Simulation summary

Ga₆P₂BiSb₃ [P3m1, #156] / DFT-LDA / energy of formation: -0.11 eV/atom
Pb₂Sn₂HgS₅ [Cm, #8], Cm order with 38% unlike pairs / SevenNet-0 (machine-learned potential) / energy of formation: -0.40 eV/atom
ordered Li₃Ba₂Ta₀.₅Nb₀.₅N₄ [C2, #5] / PET-MAD-S 1.6 (machine-learned potential) / energy of formation: -1.05 eV/atom
ZnMoO₄ (zinc molybdate) [I4₁/a, #88] / vdW-DF-cx / energy of formation: -1.91 eV/atom; vs measured: ZnMoO4 (P-1): formation enthalpy = -1.9687 eV/atom
Ti15Ru [Pm-3m] / r²SCAN / energy of formation: -0.02 eV/atom
NaBa₂Fe₂N₃ [C2/c, #15] / r²SCAN (remark: doubtful) / energy of formation: -0.57 eV/atom
Hf3Pt [Cmcm] / N12 / energy of formation: -0.53 eV/atom
Zr3Co2Ga3 [P-62m] / GGA-PBEsol / energy of formation: -0.57 eV/atom
Mn2Pt3Ni2 [Cm] / MACE-MPA-0 (machine-learned potential) / energy of formation: -0.17 eV/atom
ordered NiVSi₁.₅Ge₀.₅ [P4mm, #99] / RPA@r2SCAN / energy of formation: -0.13 eV/atom
ordered Ba₀.₅Sr₀.₅LiSF [P4mm, #99] / DFT-LDA / energy of formation: -2.70 eV/atom
Rh₅Sn₃ [Cmmm, #65] / GGA-PBEsol / energy of formation: -0.42 eV/atom
LiZrPd2 [P63/mmc] / PET-OMAD-S (machine-learned potential) / energy of formation: -0.59 eV/atom
Ba₂CoZnSe₆ [Fm3̄m, #225] / GGA-PBEsol / energy of formation: -0.80 eV/atom
Hf₂Mo₂TiO₁₀ [R3m, #160] / MS1 (remark: doubtful: it includes the strain energy of another functional's geometry) / energy of formation: -2.75 eV/atom
ordered Hf₀.₅Zr₀.₅SnS₂Se₂ [C2/m, #12] / DFT-LDA (remark: doubtful: it includes the strain energy of another functional's geometry) / energy of formation: -1.00 eV/atom
IrNi3Cu2 [P-3m1] / GGA-PBEsol / energy of formation: 0.05 eV/atom
C56H62Si2 [P-1] / r2SCAN+D3(BJ) (remark: doubtful: it includes the strain energy of another functional's geometry) / energy of formation: -0.09 eV/atom
TaRh [Pmma, #51] / HSE (remark: doubtful: it includes the strain energy of another functional's geometry) / energy of formation: -0.59 eV/atom
Sr₂Ti₂P₂OF₂ [I4/mmm, #139] / DFT-LDA (remark: doubtful: it includes the strain energy of another functional's geometry) / energy of formation: -2.61 eV/atom
Ti₃Pd₂PtGe₂Si [Amm2, #38] / SevenNet-l3i5 (machine-learned potential) / energy of formation: -0.79 eV/atom
FeCoPd₅ [R3m, #160] / PET-OMat-S (machine-learned potential) / energy of formation: -0.02 eV/atom
K₃NbO₂SeS [Cmm2, #35] / LAK (remark: doubtful: it includes the strain energy of another functional's geometry) / energy of formation: -1.99 eV/atom
BaPd2Cd [Pmmn] / r2SCAN+SOC (remark: doubtful: it includes the strain energy of another functional's geometry) / energy of formation: -0.55 eV/atom